Computed values

bare Ru(0001), reaction MoO2Br2 → MoOBr2* + O*, 1.01 nm² cell
functional: optB88-vdW//r²SCAN+rVV10
remark: r2SCAN+rVV10 missed its lab check on barriers; a higher saddle may lie on the way; a lower path may exist; a structure isn't fully relaxed
ΔE_TS (vs. separated reactants): -2.17 eV

N_O in amorphous Ga-Zn oxide (Ga:Zn = 1:1), O site originally coordinated by two Ga at 1.80 and 1.83 Å and one Zn at 1.95 Å
functional: DD-PBE0
remark: a learned potential made the glass; not checked against measurements, and a related check on crystals missed; a single hole may be bound too weakly; one site in one model
donor ionization energy (+/0): 1.97 eV
trap depth E_c − E_t (0/-): 1.28 eV
trap level E_t − E_v (+/0): 2.26 eV
acceptor ionization energy (0/-): 2.95 eV

a-In–Ga–Zn–O with cation ratio In:Ga:Zn = 4:2:3, O atom (bonded to 3 In and 1 Ga; 2.78 Å from the defect) at an O vacancy holding one H (charge -1; as H on metal; the missing O was bonded to 2 In and 1 Ga; nearest metals Ga at 1.7 Å, In at 2.1 Å, Zn at 2.7 Å, In at 3.4 Å and Zn at 3.5 Å)
functional: HSE06 on r²SCAN geometries
remark: such values missed their lab check; a learned potential made the glass; it may ionize in a larger cell; metals trap two of the electrons, and in HSE06 such forms are almost never as stable as charge +1; includes a lasting rearrangement of the glass
¹⁷O QCC (C_Q): -2.23 MHz

gas-phase dissociation Sn(OH)(acac)⁻ → Sn(acac)⁻ + OH, acac: acetylacetonato
functional: ωB97M-V//ωB97X-D3(BJ)
remark: not checked against measurements; a ground state's spin is unsure
ΔE_diss(0 K): 4.22 eV